DFT results

| crystal | space group | system | theory | calculated E_gap [eV] | experiment |
|---|---|---|---|---|---|
| PtCu3 | I4/mmm | (100) surface, 5.6 Å film | GGA-PBEsol | 0.00 | bulk PtCu3 (disordered fcc (A1), Fm-3m): band gap 0 eV (metallic, no gap) |